Computed values

The etch step Cl(g) → Cl (on its neighbour Si), with none of the surface's bonds parted (the first reaction of Cl• near the Si-Si back bond of (*Si)2SiCl2; once the site has reacted with 1 HCl) on H-terminated Si(100)-(2×1), one H per dimer atom (surface area of 1.18 nm² per cell) was studied in rev-vdW-DF2//r2SCAN+rVV10 (remark: r2SCAN+rVV10 missed its lab check on barriers; a barrierless path may exist; a structure isn't fully relaxed; another bond may react more easily; its electronic state is in doubt; semilocal DFT tends to lower or remove radicals' barriers; the etchant has already bound at the start; the saddle covers only part of the step; the saddle may be that of another motion), where its backward reaction barrier equals 0.06 eV.

an O vacancy near the interface of amorphous SiO2 on amorphous InGaZnO4 (model 2) (1.8 Å into the amorphous SiO2 from interface 1, total charge 0, reaction: Si-Si + HF → Si-F + H-Si) was studied in r2SCAN (remark: one path at one site in one model; may include a change elsewhere in the stack; not checked against measurements), where its activation energy for the reverse reaction, Ea,r equals 3.84 eV.

a Si dangling bond back-bonded to three C atoms near the interface of SiO2 on the polar (0001) and (000-1) faces of 4H-SiC (0.8 Å into the 4H-SiC from interface 1, the Si face, (0001), of 4H-SiC against SiO2, total charge 0, reaction: Si• + HCl → Si-Cl + H) was studied in HISS (remark: one path at one site in one model; the released atom ends up bonded, not free; an end point may not be fully relaxed; not checked against measurements), where its activation energy for the reverse reaction, Ea,r equals 2.75 eV.

The etch step CCl4(g) → CCl3 (near the surface, with no covalent bond to it) + Cl (on 2 Hf), where the CCl3 is held as a cation (CCl4 breaking its C-Cl bond) on bare monoclinic HfO2(001) (1.06 nm² cell) was studied in HSE06-D3(BJ)//r2SCAN+rVV10 (remark: not checked against measurements; the product is barely a minimum; the surface is metastable, as it has a lower form), where its backward reaction barrier equals 0.02 eV.